HSE06 on r2SCAN geometries predicts that an O atom (bonded to 2 Ga and 1 Zn; 3.85 Å from the defect) at an O vacancy (charge +2; the missing O was bonded to 1 Ga and 2 Zn; nearest metals Ga at 2.0 Å, Ga at 3.0 Å, Zn at 3.0 Å, Zn at 3.0 Å and Ga at 3.1 Å) in amorphous InGaZnO4 (cooled at 270 K/ps) (remark: such values missed their lab check; a learned potential made the glass; includes a lasting rearrangement of the glass) has a nuclear quadrupole coupling constant C_Q of ¹⁷O of 5.72 MHz.